Simulation summary

Task: estimate the DFT-PBEsol result for interstitial O in a stack of monoclinic HfO2(010) between Mo(110) electrodes with 5.6 more O per nm² (1.5 Å from the outermost atomic plane of the electrode at interface 2, 9.4×10¹³ cm⁻²) (remark: one site in one model; only its sign was checked against measurements).
Answer: shift of the electron barrier (positive if the effective work function rises) 0.01 eV

Q: What does DFT-r2SCAN give for Y_Hf in a stack of (001)-oriented m-HfO2 between (001)-oriented Ti3AlC electrodes (2.9 Å from the electrode's outer plane at interface 1, at a site bonded to 6 O, 7.5×10¹³ per cm²) (remark: one site in one model; only its sign was checked against measurements)?
A: The shift of the electron barrier (positive if the effective work function rises) is 0.15 eV.

Q: What does LAK give for H_i in an a-HfO2 stack between TaN(001) electrodes with 4.8 O/nm² in excess (in the electrode, 3.2 Å from interface 1, 8.0×10¹³ cm⁻²) (remark: one site in one model; includes a wider rearrangement of the stack; only its sign was checked against measurements)?
A: The shift of the electron barrier (positive if the effective work function rises) is 0.03 eV.

Task: estimate the LAK result for Al on Hf's site in a stack of monoclinic HfO2(010) between W(110) electrodes (3.0 Å from the electrode's outer plane at interface 1, at a site bonded to 5 O, 9.4×10¹³ per cm²) (remark: one site in one model; only its sign was checked against measurements).
Answer: shift of the electron barrier (positive if the effective work function rises) 0.05 eV

Task: estimate the DFT-HSE06 result for interstitial O in a stack of amorphous HfO2 between TiN(111) electrodes with 5.2 more O per nm² (1.3 Å from the electrode's outer plane at interface 1, 8.6×10¹³ per cm²) (remark: one site in one model; the defect moves or rebonds away from this site; includes a wider rearrangement of the stack; run without spin; only its sign was checked against measurements).
Answer: shift of the electron barrier (positive if the effective work function rises) 0.62 eV

Task: estimate the DFT-PBEsol result for H on O's site in a stack of amorphous SiO2 between Mo(110) electrodes with 1.8 more O per nm² (1.1 Å from the electrode's outer plane at interface 1, at a site bonded to 2 Mo + 1 Si, 8.9×10¹³ per cm²) (remark: one site in one model; the defect moves or rebonds away from this site; includes a wider rearrangement of the stack; only its sign was checked against measurements).
Answer: shift of the electron barrier (positive if the effective work function rises) 0.15 eV

Task: estimate the LAK result for aluminum substituted for titanium in a stack of orthorhombic Hf0.5Zr0.5O2 sandwiched between TiN(111) electrodes with 5.6 extra oxygen atoms per square nanometer (interface 1, electrode-side interfacial plane, coordination 3 N + 3 O, 6.3×10^13 cm^-2) (remark: one site in one model; the oxide holds a little charge at the Fermi level; only its sign was checked against measurements).
Answer: shift of the electron barrier (positive if the effective work function rises) -0.03 eV

Task: estimate the LAK result for an O vacancy in a stack of amorphous HfO2 and amorphous SiO2 between TiN(001) electrodes with 1.7 more O per nm² (2.1 Å from the electrode's outer plane at interface 1 (with the amorphous HfO2), at a site bonded to 2 Hf + 1 Ti, 8.6×10¹³ per cm²) (remark: one site in one model; the defect moves or rebonds away from this site; only its sign was checked against measurements).
Answer: shift of the electron barrier (positive if the effective work function rises) 0.03 eV

Q: What does LAK give for O interstitial in an amorphous ZrO2 stack between TiN(001) electrodes with 5.2 nm⁻² excess O (in the electrode, 2.3 Å from interface 1, 8.6×10¹³ cm⁻²) (remark: one site in one model; the defect moves or rebonds away from this site; includes a wider rearrangement of the stack; another form of the defect shifts it differently; only its sign was checked against measurements)?
A: The shift of the electron barrier (positive if the effective work function rises) is -0.09 eV.

Task: estimate the DFT-r2SCAN result for substitutional F on the O site in the W(001)/orthorhombic Hf0.5Zr0.5O2/W(001) stack (interface #1, 2.1 Å from the electrode's outermost atomic layer, first shell of 2 Hf and 1 W, 7.5×10¹³/cm²) (remark: one site in one model; only its sign was checked against measurements).
Answer: shift of the electron barrier (positive if the effective work function rises) -0.07 eV

Task: estimate the DFT-r2SCAN result for an O vacancy in a stack of amorphous Al2O3 between Mo(110) electrodes (1.1 Å from the electrode's outer plane at interface 1, at a site bonded to 1 Al + 3 Mo, 8.9×10¹³ per cm²) (remark: one site in one model; only its sign was checked against measurements).
Answer: shift of the electron barrier (positive if the effective work function rises) 0.06 eV

Task: estimate the DFT-r2SCAN result for C_O in the TiN(001)/a-Al2O3/TiN(001) stack with 5.2 excess O per nm² (interface #1, 2.0 Å from the electrode's outermost atomic layer, first shell of 2 Al and 1 Ti, 8.6×10¹³/cm²) (remark: one site in one model; another form of the defect shifts it differently; only its sign was checked against measurements).
Answer: shift of the electron barrier (positive if the effective work function rises) 0.00 eV

Task: estimate the DFT-HSE06 result for F substituting for O in amorphous SiO2 sandwiched between Pt(111) electrodes (interface #1, 2.2 Å from the electrode's outermost atomic layer, first shell of 2 Pt and 1 Si, 9.9×10¹³/cm²) (remark: one site in one model; includes a wider rearrangement of the stack; run without spin; only its sign was checked against measurements).
Answer: shift of the electron barrier (positive if the effective work function rises) -0.19 eV

Task: estimate the DFT-r2SCAN result for O on N's site in a stack of amorphous Ta2O5 between TiN(001) electrodes (in the electrode's outer plane at interface 1, at a site bonded to 1 Ta + 5 Ti, 8.6×10¹³ per cm²) (remark: one site in one model; the oxide holds a little charge at the Fermi level; only its sign was checked against measurements).
Answer: shift of the electron barrier (positive if the effective work function rises) -0.15 eV

Task: estimate the DFT-PBEsol result for Si in place of Ru in the Ru(0001)/SiO2 (amorphous)/Ru(0001) heterostructure with a surplus of 1.1 O per nm² (interface 1, electrode-side interfacial plane, coordination 1 O + 9 Ru, 10.5×10^13 cm^-2) (remark: one site in one model; only its sign was checked against measurements).
Answer: shift of the electron barrier (positive if the effective work function rises) 0.18 eV

Task: estimate the DFT-HSE06 result for an O vacancy in a stack of amorphous ZrO2 between Pt(111) electrodes (3.9 Å from the electrode's outer plane at interface 1, in the amorphous ZrO2, at a site bonded to 3 Zr, 9.9×10¹³ per cm²) (remark: one site in one model; includes another atom's leaving its site; includes a wider rearrangement of the stack; run without spin; only its sign was checked against measurements).
Answer: shift of the electron barrier (positive if the effective work function rises) -0.66 eV